α-cristobalite SiO2(101) with 4.9 single silanols per nm², band of the bend of CH bonded to two C (mixed with the skeletal bend at C bonded to two C and Si; the 6th highest in wavenumber of 7 such; one mode per cell) at the reacting site after the step O-H* + SiPh(OMe)3 → O-SiPh(OMe)2* + MeOH, 1.6 nm² cell; r2SCAN+rVV10 (remark: the product may have lower forms); share of the named motion in the band: 45 %